Computed values

At the r2SCAN level, tetragonal intermetallic ScZr2Co [P4mm] shows a magnetic moment per atom of 0.20 μB per atom.

According to r²SCAN shifted to the HSE06 gap, monoclinic potassium lithium thorium oxide (K2Li2ThO4) [C2/m] has a refractive index in the long-wavelength limit of 1.75, an ion-clamped dielectric constant of 3.06, a n(589 nm) of 1.78, a Δn(λ → ∞) of 0.051, a birefringence value (Δn) at λ = 589 nm of 0.055 and a V-number of 43.

According to r²SCAN+rVV10, monoclinic Ge2P2S6 [Pc] has a density of states effective mass of holes of 2.0 m0, a valence band effective density of states N_v at room temperature of 7.1e+19 cm^-3 and a splitting of the top two valence bands of 0.01 eV.

According to r2SCAN, orthorhombic sodium palladium sulfide (Na2PdS2) [Cmc2_1] has an effective electron mass in the a direction of 0.30 m0, an electron effective mass along [001] of 1.6 m0 and a conduction-band effective mass along b of 6.6 m0.